Computed values

| formula | space group | method | remark | result |
|---|---|---|---|---|
| Mn2Au5 | C2/m, no. 12 | r2SCAN meta-GGA | - | bulk modulus B 137 GPa |
| NaCuIn2Te4 | I-4, no. 82 | r2SCAN+rVV10 | - | nearest-neighbour bond length d(Cu–Te) 2.60 Å; nearest-neighbour bond length d(In–Te) 2.81 Å; nearest-neighbour bond length d(Na–Te) 2.95 Å |
| La4Cu2N | I4/mmm | r2SCAN meta-GGA | - | nearest-neighbour bond length d(La–N) 2.55 Å; nearest-neighbour bond length d(La–Cu) 2.81 Å |
| Zr2Pd9Cu | P4/mmm | r2SCAN meta-GGA | - | 4d-projected electron count per Zr site in the occupied bands 2.8; band center ε_4d − E_F of occupied Zr states -3.13 eV; 4d-projected electron count per Pd site in the occupied bands 9.3; band center ε_4d − E_F of occupied Pd states -2.88 eV; 3d-projected electron count per Cu site in the occupied bands 9.8; band center ε_3d − E_F of occupied Cu states -1.90 eV |
| C24H20I2N4O10 | P-1 | r2SCAN+rVV10 | - | electron effective mass for density of states calculations 7.1 m₀; effective DOS N_c (T = 300 K) 4.8e+20 cm⁻³; energy of the next conduction band above the lowest one 0.03 eV; hole effective mass 1.4 m₀; m*_DOS,h 5.9 m₀; VB effective density of states at 300 K 3.6e+20 cm⁻³ |
| AgHgVO4 | C2, no. 5 | r2SCAN + spin-orbit coupling | - | SOC-induced valence-band spin splitting 24 meV; conduction band spin-splitting energy 0.00 meV |
| NdYbS3 | Cmcm | HSE06 hybrid DFT | 4f levels left out | calculated band gap E_g 1.62 eV |
| Tl2Cr3S6 | C2/m | r2SCAN meta-GGA | - | avg. Bader charge (Tl) 0.68 e; avg. Bader charge (Cr) 1.41 e; avg. Bader charge (S) -0.93 e |
| Sc2Ni4AlSi3 | P-4m2, no. 115 | r2SCAN meta-GGA | - | size of the Al NMR quadrupolar coupling C_Q 4.50 MHz; highest ν_NQR(Al) 1.35 MHz |
| HfTiZnIn | P4mm | r2SCAN meta-GGA | - | logarithmic volume derivative of the magnetic moment 1.33; hydrostatic bulk modulus 106 GPa |
| Ca2CuNSe | P4/mmm, no. 123 | r2SCAN meta-GGA | - | band gap pressure coefficient -9.4 meV/GPa; calculated change in band gap per unit volumetric strain 0.74 eV; calculated rate of change of the minimum vertical gap with the natural logarithm of volume 1.61 eV; hydrostatic bulk modulus 79.3 GPa |
| Ti2AlB6 | P6/mmm | r2SCAN meta-GGA | - | 3d-projected electron count per Ti site in the occupied bands 2.8; band center ε_3d − E_F of occupied Ti states -3.02 eV; 3p-projected electron count per Al site in the occupied bands 1.4; band center ε_3p − E_F of occupied Al states -8.33 eV; 2p-projected electron count per B site in the occupied bands 2.7; band center ε_2p − E_F of occupied B states -5.26 eV |